[r²SCAN] GaN in P63mc, Fe on Ga's site at the threading edge (a-type) dislocation, Burgers vector 1/3⟨11-20⟩, line along [0001], glide plane (1-100), core structure: 5/7 ring, one defect per 10.4 Å of line: nearest-neighbour distance of Fe in the bulk, charge state 0 = 1.97 angstrom, Löwdin atomic charge on Fe in the bulk (q = 0) = 1.57 e, Hirshfeld magnetic moment of Fe in the bulk in charge state 0 = 3.91 μB, ΔV_rel (bulk, q = 0) = 0.9 Å³
[PBEsol] Cu in Fm-3m, Cu-site Fe impurity at the 60° dislocation (b = 1/2⟨110⟩), Burgers vector b = 1/2⟨110⟩, ξ = ⟨110⟩, glide on (111), linear defect density of 1 per 7.6 Å: Fe nearest-neighbour distance in bulk = 2.52 angstrom, Löwdin charge of Fe in the bulk = 0.11 e, Hirshfeld magnetic moment of Fe in the bulk = 2.50 μB
[r²SCAN] Si in Fd-3m, Fe_Si at the 30° Shockley partial, Burgers vector 1/6⟨112⟩, line along ⟨110⟩, glide plane (111), core structure: glide set, with its core atoms paired along the line, one defect per 15.4 Å of line: shortest interatomic distance to Fe at the core in charge state -1 = 2.34 angstrom, Löwdin charge on Fe at the dislocation core in charge state -1 = 0.75 e, Hirshfeld magnetic moment of Fe at the dislocation core in charge state -1 = 2.65 μB, distance of the lowest-energy site from the dislocation core centre, charge state -1 = 2.0 angstrom, ΔV/V (Voronoi) of its most favorable site in the clean core (q = -1) = 8.2 %
[r²SCAN] AlN in P6_3mc, Fe substituting for Al at an a-type threading edge dislocation (TED), Burgers vector 1/3⟨11-20⟩, line along [0001], glide plane (1-100), core structure: 4 ring, one defect per 10.0 Å of line: shortest interatomic distance to Fe at the core in charge state -1 = 1.89 angstrom, Löwdin charge on Fe at the dislocation core in charge state -1 = 1.24 e, Hirshfeld magnetic moment of Fe at the dislocation core in charge state -1 = 3.42 μB, distance of the lowest-energy site from the dislocation core centre, charge state -1 = 2.8 angstrom, ΔV/V (Voronoi) of its most favorable site in the clean core (q = -1) = 12.4 %
[RPBE] Co in P63/mmc, Fe on Co's site at the basal ⟨a⟩ edge dislocation, Burgers vector 1/3⟨11-20⟩, line along ⟨1-100⟩, glide plane (0001), one defect per 8.7 Å of line: Fe nearest-neighbour distance in bulk = 2.52 angstrom, Löwdin charge of Fe in the bulk = 0.27 e, Hirshfeld magnetic moment of Fe in the bulk = 2.56 μB